PW91 gives NaMnCl4 (space group Cmmm) a density of states within about 0.2 eV of the Fermi level of 0.243 states/eV per atom, a spin polarisation near the Fermi level of 100 % and a largest spin moment on one atom of 3.653 μB. r2SCAN gives lanthanum monoxide (space group Fm-3m) (using the CeO cell parameters) a density of states within about 0.2 eV of the Fermi level of 0.433 states/eV per atom, a mean Fermi velocity of 7.911 10⁵ m/s, a shear modulus (Hill average) of 81.54 GPa, a Young's modulus (Hill average) of 216.5 GPa, an elastic constant C11 of 420.6 GPa and an elastic constant C12 of 103.3 GPa. TPSS predicts that ZrTiSi2 (space group Pmn21) has a density of states within about 0.2 eV of the Fermi level of 0.288 states/eV per atom. vdW-DF-cx predicts that an isolated sheet of Cu2Sb2Se5 (biaxial in-plane strain ε = +2%) has a density of states within about 0.2 eV of the Fermi level of 0.695 states/eV per atom.